{"compound": "CoRuBaO6", "space_group": "P-31m", "method": "BEEF-vdW", "remark": "doubtful: it includes the strain energy of another functional's geometry", "ΔH_f [eV atom⁻¹]": -1.4}
{"compound": "InFe6Si", "space_group": "R-3m", "method": "DFT (PBEsol)", "average volume per atom [Å³ per atom]": 12}
{"compound": "Ca2SiSe4", "space_group": "Cmmm", "method": "r2SCAN meta-GGA", "mass per unit volume [g/cm3]": 3.695, "average nearest-neighbor distance [Å]": 2.639, "unit-cell parameter a [Å]": 8.575, "unit cell dimension b [Å]": 11.59, "c-axis lattice parameter [Å]": 3.834, "mean distance d_avg of the 6 nearest atoms from the Si site [Å]": 2.551}
{"compound": "Heusler AlCo2Zr", "method": "DFT (PBEsol)", "C12 [GPa]": 127.5, "C44 [GPa]": 94.23, "largest atomic spin magnetic moment [Bohr magnetons]": 0.560, "Hill-averaged Poisson ratio": 0.292, "aggregate compressional wave velocity V_P [km s⁻¹]": 6.326, "transverse acoustic velocity v_T in polycrystalline form [km s⁻¹]": 3.431}
{"compound": "ZnHg3S2Se2", "space_group": "P3m1", "method": "r2SCAN meta-GGA", "average volume per atom [Å³ per atom]": 26}
{"compound": "AuLaO2", "space_group": "Pnnm", "system": "+1.5% biaxial strain in the (010) plane", "method": "AM05", "remark": "doubtful", "m_h* (harmonic average over directions) [m_e]": 1.022}
{"compound": "Rb4HfSe4", "space_group": "I-42m", "system": "+0.75% biaxial strain in the (001) plane", "method": "HSE06 hybrid DFT", "unit-cell parameter a [Å]": 8.175, "mass per unit volume [g/cm3]": 2.995, "average nearest-neighbor distance [Å]": 2.889, "smallest first-neighbour distance of hafnium [Å]": 2.520, "d_max from Hf to its first coordination shell [Å]": 2.520, "strain perpendicular to the (001) plane [%]": -0.316}
{"compound": "Sc4PTe4", "space_group": "I4/m", "method": "DFT (PBEsol)", "average volume per atom [Å³ per atom]": 25}
{"compound": "Sb8Se5STe6", "space_group": "Cm", "system": "+3% uniaxial strain along [100], other dimensions held", "method": "r²SCAN+D3(BJ)", "calculated E_g (direct) [eV]": 0.585}
{"compound": "Co8Nb", "space_group": "I4/mmm", "system": "on the lattice of MnCo8", "method": "r2SCAN meta-GGA", "net magnetic moment μ [μ_B/atom]": 1.3}
{"compound": "Ag2SrTe2", "space_group": "P-3m1", "method": "HSE06 hybrid DFT", "calculated E_g (direct) [eV]": 1.716}
{"compound": "C7H5P", "space_group": "Pc", "method": "r²SCAN+D3(BJ)", "calculated band gap [eV]": 2.9}
{"compound": "Mg4HgSe2Te3", "space_group": "R3m", "system": "-0.8% uniaxial strain along [11-20]", "method": "DFT (PBEsol)", "electron effective mass [m_e]": 0.11}
{"compound": "SnNiCuSe4", "space_group": "Imma", "method": "r2SCAN meta-GGA", "average volume per atom [Å³ per atom]": 21}
{"compound": "Pd5PtAs", "space_group": "P4/mmm", "system": "+0.75% biaxial strain in the (001) plane", "method": "MACE-MPA-0 (machine-learned potential)", "strain energy [meV/atom]": 0.952, "mean in-plane stress σ_∥ (positive = tensile) [GPa]": 1.254}
{"compound": "Sn2AgNi", "space_group": "P21/m", "method": "PET-OMat-S (machine-learned potential)", "remark": "doubtful: it relaxed to a cell whose proportions differ from the given one's by over 8%", "average volume per atom [Å³ per atom]": 20}
{"compound": "TiAlO3", "space_group": "R3m", "method": "rSCAN", "onset of the high-absorption region (α ≥ 10/μm) [eV]": 0.811, "optical reflectance for 589 nm light [%]": 14.96, "refractive index n (λ = 589 nm)": 2.260, "extinction coefficient κ (λ = 589 nm)": 0.045, "refractive index n (λ = 193 nm)": 2.018, "extinction coefficient κ (λ = 193 nm)": 1.361}
{"compound": "Ba2RbCsP2", "space_group": "P-4m2", "method": "AM05", "lowest optical phonon frequency at Γ (imaginary shown as negative) [cm⁻¹]": 38.29}
{"compound": "Al8Ta", "space_group": "I4/mmm", "system": "on the lattice of CrAl8", "method": "HSE06 hybrid DFT", "average DOS within approximately ±0.2 eV of the Fermi level [states/eV per atom]": 0.491}
{"compound": "Sn3C6Si5", "space_group": "R3m", "method": "r2SCAN meta-GGA", "ΔH_f [eV atom⁻¹]": 0.8}
{"compound": "Ga5BP4Sb2", "space_group": "Pmm2", "method": "HSE06 hybrid DFT", "calculated E_g (direct) [eV]": 0.519}
{"compound": "Sn5Co2Y4", "space_group": "C2/m", "system": "+1% biaxial strain in the (010) plane, other dimensions held", "method": "HSE06 hybrid DFT", "calculated band gap [eV]": 0.0}
{"compound": "Fe7Hf2", "space_group": "C2/m", "system": "+3.38% shear strain between [100] and [010]", "method": "N12", "average DOS within approximately ±0.2 eV of the Fermi level [states/eV per atom]": 0.963, "spin polarization P close to the Fermi level [%]": -31.32, "largest atomic spin magnetic moment [Bohr magnetons]": 2.186}
{"compound": "Hf2Ti2SnS10", "space_group": "C2/m", "method": "GLLB-SC", "calculated E_g (direct) [eV]": 1.398}